Ta2NbC3 in Immm; r2SCAN meta-GGA; logarithmic mean energy of the phonons that couple in r2SCAN 21.7 meV; London penetration depth without defects in r2SCAN 36 nm; coherence length without defects in r2SCAN 57 nm; spread of the superconducting gap over the Fermi surface in r2SCAN 32 %; product of λ and the phonons' mean square energy in r2SCAN 1171 meV²
monoclinic Rh3Pb2S2 in No. 12; r2SCAN+rVV10; volume 19.5 Å³ per atom
CCl2F2 in Fdd2; HSE06+D3; magnetic moment 0.00 μB per atom
tetragonal TaNb2Au in No. 131; r2SCAN meta-GGA (remark: the magnetic order is undecided); magnetic moment 0.13 μB per atom
chalcopyrite CGSe, temperature: 300; Boltzmann equation in r2SCAN; mean lattice thermal conductivity in r2SCAN at 300 K 8.3 W/(m K); lattice thermal conductivity in its worst direction at 300 K by the Boltzmann equation in r2SCAN 8.09 W/(m K); ratio of the best direction's lattice thermal conductivity to the worst's at 300 K by the Boltzmann equation in r2SCAN 1.08; mean width of the phonons, as a share of their frequency, at 300 K by the Boltzmann equation in r2SCAN 1.69 %; share of the lattice thermal conductivity that is tunnelling between modes at 300 K by the Boltzmann equation in r2SCAN 1.62 %
InAlN2 in Pna21, (210) surface; r2SCAN meta-GGA; surface energy 1.90 J/m²
cubic HgCd3Te4 in No. 215; r2SCAN+rVV10; lattice thermal conductivity along a at 300 K by the Boltzmann equation in r2SCAN 1.25 W/(m K); lattice thermal conductivity along b at 300 K by the Boltzmann equation in r2SCAN 1.25 W/(m K); lattice thermal conductivity along c at 300 K by the Boltzmann equation in r2SCAN 1.25 W/(m K); free path beyond which half of the heat is carried at 300 K by the Boltzmann equation in r2SCAN 14.0 nm; mean lattice thermal conductivity with one isotope of each element at 300 K by the Boltzmann equation in r2SCAN 1.25 W/(m K); share of the heat-carrying phonons' scattering that is by four-phonon collisions at 300 K by the Boltzmann equation in r2SCAN 38.7 %
trigonal BiAlTeO6 in No. 149; r2SCAN meta-GGA; electronic permittivity by r2SCAN 4.42
delafossite PdCrO2; r2SCAN, with independent particles; film's extinction coefficient k at 193 nm 1.35; film's refractive index n at 193 nm 1.75; thickness for an optical density of 3 at 193 nm 79 nm
BaPtSn2 in Cmcm; r2SCAN meta-GGA; magnetic moment 0.00 μB per atom
La2Rh2Zn in C2/c; anisotropic Eliashberg theory in r2SCAN; superconducting temperature by anisotropic Eliashberg theory in r2SCAN, with any correction for spin-orbit coupling 1.1 K
monoclinic Sb(N3)Cl4 in No. 14; DD-r2SCANH with spin-orbit coupling; excess of the least direct gap over the band gap by DD-r2SCANH 0.05 eV
SrAgGe2 in Cmcm; r2SCAN, with independent particles; film's extinction coefficient k at 365 nm 2.36; film's refractive index n at 365 nm 2.28
orthorhombic TiSBr in No. 59, (001) face; r2SCAN+rVV10; surface energy 0.15 J/m²
monoclinic In3GaN4 in No. 8; derived from AMSET without the carriers' screening of phonons (r2SCAN's bands fitted to HSE06's, with spin-orbit coupling), and from the phonons' Boltzmann equation (r2SCAN); peak figure of merit with holes at 900 K for the lattice scaled from 300 K 0.112
Au2ZnAl in P4mm; r2SCAN meta-GGA; volume 16.4 Å³ per atom
MgZn4Se5 in P3m1; HSE06 hybrid DFT; volume 23.8 Å³ per atom
rhombohedral MgSb2Te4 in No. 166, (0001) face; r2SCAN+rVV10; ionization energy 4.97 eV
orthorhombic Zn2TaN3 in No. 36; r2SCAN+rVV10; change of the mean refractive index with pressure 1.24 10⁻³ per GPa; largest stress-optic coefficient 9.50 per TPa; largest acousto-optic figure of merit for longitudinal sound 1.61 10⁻¹⁵ s³/kg; largest Brillouin figure n⁷p²/ρv 129.6 10⁻⁹ m² s/kg
orthorhombic AgZnInSe3 in No. 20, (310) face; r2SCAN meta-GGA; surface energy 0.35 J/m²
orthorhombic PrGaC in No. 63; r2SCAN meta-GGA; formation energy -0.26 eV per atom
CsCl-type ScZn; r2SCAN meta-GGA; shear modulus 50 GPa; Young's modulus 126 GPa
tetragonal In2MoO6 in No. 136; HSE06 hybrid DFT; lattice thermal conductivity along a at 300 K by the Boltzmann equation in HSE06 5.99 W/(m K); lattice thermal conductivity along b at 300 K by the Boltzmann equation in HSE06 5.99 W/(m K); lattice thermal conductivity along c at 300 K by the Boltzmann equation in HSE06 5.54 W/(m K); free path beyond which half of the heat is carried at 300 K by the Boltzmann equation in HSE06 13.3 nm; mean lattice thermal conductivity with one isotope of each element at 300 K by the Boltzmann equation in HSE06 5.89 W/(m K); share of the heat-carrying phonons' scattering that is by four-phonon collisions at 300 K by the Boltzmann equation in HSE06 9.9 %
monoclinic Sr2CaSn2N2 in No. 11; r2SCAN meta-GGA; plasma energy in r2SCAN 2.79 eV; resistivity at 300 K of a square wire 8 nm wide in r2SCAN 17.4 μΩ cm; phonon-limited resistivity at 77 K by Ziman's formula in r2SCAN 6.83 μΩ cm; Drude lifetime of the electrons at 300 K in r2SCAN 16.8 fs; rise of the phonon-limited resistivity with temperature at 300 K in r2SCAN 0.368 % per K; ratio of the highest to the lowest resistivity by direction 91.30